Computed values

Formula, Symmetry, System, Functional, mh* (harmonic average over directions) [mₑ], ΔE vs. the undeformed cell [meV per atom], Average in-plane stress (tensile positive) [GPa]
In2Ga3P5, No. 44, ε_biax = -0.8% in the (100) plane, r2SCAN, 0.219, 1.536, -1.389